First-principles data

* BaSrHfTiO6 (space group #8), ε_[001] = -2%, uniaxial: r2SCAN meta-GGA longest Ba bond length in the first coordination shell 2.877 Å, mean transverse normal strain 0.520 %
* BaTiO2S (space group #25), biaxial ε∥ = -1.6%, (010) plane: GGA-PBEsol longest Ba bond length in the first coordination shell 3.105 Å, strain perpendicular to the (010) plane 0.506 %
* barium strontium titanium oxide (Ba2SrTi3O9) (space group #6), biaxial ε∥ = +1.2%, (001) plane: r2SCAN meta-GGA longest Ba bond length in the first coordination shell 2.901 Å, strain perpendicular to the (001) plane -1.445 %
* Ba2Sc4HfZrO12 (space group #6), at 4 GPa: GGA-PBEsol longest Ba bond length in the first coordination shell 2.787 Å, dilatation ΔV/V -2.289 %
* Ba2Ni5Ge4 (space group C2/m), -1.6% biaxial strain in the (010) plane: r2SCAN meta-GGA longest Ba bond length in the first coordination shell 4.064 Å, strain perpendicular to the (010) plane 0.842 %
* Ba2OI2 (space group #65): GGA-PBE longest Ba bond length in the first coordination shell 2.625 Å
* BaMoP2O8 (space group C2/m), -2% uniaxial strain along [001]: GGA-PBEsol longest Ba bond length in the first coordination shell 3.158 Å, mean transverse normal strain 0.533 %
* barium calcium titanium oxide (BaCaTi2O6) (space group #38), biaxial ε∥ = -0.5%, (001) plane: r2SCAN meta-GGA longest Ba bond length in the first coordination shell 2.890 Å, strain perpendicular to the (001) plane 0.351 %
* BaS2 (space group C2/c), +1% biaxial strain in the (001) plane: GGA-PBEsol longest Ba bond length in the first coordination shell 3.220 Å, strain perpendicular to the (001) plane -1.011 %
* orthorhombic YBa2Cu3O7, ε_[100] = +1%, uniaxial: GGA-PBEsol longest Ba bond length in the first coordination shell 2.965 Å, mean transverse normal strain -0.358 %
* ordered Ba0.5Sr0.5Ga4 (space group #12), ε_[100] = -2%, uniaxial: GGA-PBE longest Ba bond length in the first coordination shell 3.548 Å, mean transverse normal strain 0.589 %